DFT (r2SCAN) run on tetragonal CuAl3As2Te2 [P-4m2, No. 115] (remark: doubtful) finished: low-frequency dielectric constant = 10
DFT-PBEsol run on triclinic CdAlGaSe3Te [P1, No. 1], under biaxial strain of -1.5% in the (100) plane finished: low-frequency dielectric constant = 11
DFT-PBEsol run on triclinic CaWSeO3 [P1, No. 1] finished: low-frequency dielectric constant = 19
DFT-PBEsol run on trigonal Ba2CdO3 [P-3m1, No. 164] finished: low-frequency dielectric constant = 36
DFT-PBEsol run on cubic barium aluminum niobate (Ba2AlNbO6) [Fm-3m, No. 225], -1.2% uniaxial strain parallel to [111] finished: low-frequency dielectric constant = 25
DFT (r2SCAN) run on Be2CdZn2Te5 [I-4m2] finished: low-frequency dielectric constant = 10
DFT-PBEsol run on monoclinic Cs2ThAu2Te4 [C2/m, No. 12] (remark: doubtful) finished: low-frequency dielectric constant = 12
DFT (r2SCAN) run on trigonal KMgRhCl6 [P312, No. 149], at the lattice parameters of RbMgRhCl6 finished: low-frequency dielectric constant = 6